Calculations on the AlP model cluster AlCl2(H2O)-PH2 at the first transition state of its aluminum–phosphorus bond cleavage by H3PO4 in aqueous medium (3 further explicit waters, etchant at 1 mol/L, a path on which the metal first binds the new group; at this point: H transfer) with ωB97M-V/SMD//B3LYP-D4 yield a bond order (Wiberg) of the Al–P linkage to the departing fragment of 0.66, an IAO partial charge of the central Al of 1.05 e and a leaving P atom charge (IAO) of -0.16 e.
Calculations on the first reaction intermediate as aqueous H2O2 oxidizes the Al-P bond of Al(OH)2(H2O)-PH2 (an AlP cluster model) (3 further explicit waters, etchant at 1 mol/L, multistep oxidation; at this point: with the bond whole and no new group other than water on the metal) with ωB97M-V/SMD//B3LYP-D4 yield a bond order (Wiberg) of the Al–P linkage to the departing fragment of 0.55, an IAO partial charge of the central Al of 1.42 e and a leaving P atom charge (IAO) of 0.24 e.